| formula | space group | system | theory | remark | harmonic mean of the directional hole effective masses [m_e] |
|---|---|---|---|---|---|
| HfZnO3 | R-3, #148 | - | DFT-LDA | doubtful | 1.592 |
| B4NPAs2 | P-4m2 | - | AM05 | doubtful: the gap is so narrow that the bands may be inverted | 0.273 |
| corundum-type indium(III) oxide | R-3c, #167 | +0.75% [0001]/[1-100] shear strain | r²SCAN | doubtful | 1.636 |
| VPbS3 | Cmc21, #36 | - | OFR2 | doubtful: the gap is so narrow that the bands may be inverted | 2.795 |